DFT results

When Zr2Ru3Sb2 (space group R3m) (at 600 K) is calculated with DFT-r2SCAN, the 100 × F_cubic/F_harmonic at classical thermal displacements is 18, the percent of heat-carrying phonon scattering due to four-phonon processes is 10 and the wave-like tunneling share of κL in percent is 3. When Nb₂O₅ (space group P2₁/m, No. 11) (calculated at 300 K) is calculated with r2SCAN+rVV10, the 100 × F_cubic/F_harmonic at classical thermal displacements is 14, the percent of heat-carrying phonon scattering due to four-phonon processes is 7 and the wave-like tunneling share of κL in percent is 6.